Simulation summary

LaYO<sub>4</sub> (space group Cm)
functional: HSE06
atomic volume: 14.1 Å3/atom

MnPt2Ni9 (space group P-3m1)
functional: r2SCAN
atomic volume: 11.7 Å3/atom

Cs<sub>2</sub>LiTlCl<sub>6</sub> (space group Fm-3m)
functional: r2SCAN
atomic volume: 28.5 Å3/atom

Hg2Br3I (space group Cm), at 1 GPa
functional: r2SCAN+D3(BJ)
atomic volume: 31.8 Å3/atom